Simulation summary

| Formula | Space group | System | Functional | Remark | Result | experiment |
|---|---|---|---|---|---|---|
| AgGeAs | P4_2/mmc | - | GGA-PBEsol | - | bulk modulus K 68 GPa | - |
| Al2NP | P3m1 | - | PBE+D3(BJ) | without LO-TO splitting | highest phonon wavenumber at q = 0 (without LO–TO splitting) 645 1/cm | - |
| TiSiC2 | P6_3mc | on the lattice of HfSiC2 | GGA-PBE | - | static dielectric constant ε_0 21 | - |
| HgLi3 | Fm-3m | +0.8% biaxial strain in the (110) plane | GGA-PBEsol | - | DOS near E_F (about ±0.2 eV) 0.415 states/eV per atom; Fermi velocity averaged over the Fermi surface 7.952 10⁵ m/s; E_strain 0.256 meV per atom; half-trace of the in-plane stress tensor (compression negative) 0.385 GPa | - |
| Sn4AuPd6Ag | C2/m | - | GGA-PBEsol | - | formation enthalpy -0.4 eV/atom | - |
| L12 Al3Lu | - | - | GGA-PBE | - | lowest Γ-point phonon frequency excluding acoustic modes (imaginary reported as negative) 169.8 1/cm | - |
| ordered Ba0.5Sr0.5HfO3 | Fm-3m | - | rSCAN | doubtful: it includes the strain energy of another functional's geometry | formation enthalpy -3.7 eV/atom | - |
| Ag2NaAsS4 | I-42m | - | SevenNet-l3i5 (machine-learned potential) | - | single-crystal elastic constant C44 13.46 GPa | - |
| ordered KCl0.5Br0.5 | R-3m | +0.75% biaxial strain in the (0001) plane | GGA-PBEsol | - | strain perpendicular to the (0001) plane -0.828 % | - |
| Si2GeSn | P3m1 | - | GGA-PBE | - | DOS near E_F (about ±0.2 eV) 0.050 states/eV per atom | - |
| vysotskite (PdS) | P42/m | - | GGA-PBEsol | - | calculated density 6.822 g/cm³; average nearest-neighbour interatomic distance 2.315 Å; unit-cell edge length a 6.403 Å; c-axis lattice parameter 6.577 Å; average S-site bond length (4 nearest neighbors) 2.325 Å | density = 6.7 g/cm³ (300 K), a = 6.44, c = 6.64 Å (PdS type) |
| B31 RhGe | - | - | GGA-PBE | - | DOS near E_F (about ±0.2 eV) 0.483 states/eV per atom | - |